First-principles data

Within transition-state theory on r2SCAN+rVV10 (no better than guessing on published processes), the initial uptake of trimethylaluminium after the inhibitor aniline (100 Pa; a full layer wherever it stays) on clean W(110) vs. amorphous SiO$_{2}$ with 4.1 OH/nm² (precursor partial pressure 10 Pa) (remark: this method missed its lab check on sticking probabilities; first steps on ideal surfaces, not a film's selectivity; one patch of a glass that a learned potential made; the limits are for a further step that takes 1 s or no time; the slab has a lower form; this approach missed its lab check on selectivity; uptake on W(110) is rough) is found to have a lower limit of log10 of the uptake rate on W(110) over that on SiO2 (250 °C) of -1.8, a lower limit of log10 of the uptake rate on W(110) over that on SiO2 (350 °C) of -4.6, a upper limit of log10 of the uptake rate on W(110) over that on SiO2 (250 °C) of 0.0 and a upper limit of log10 of the uptake rate on W(110) over that on SiO2 (350 °C) of 0.0.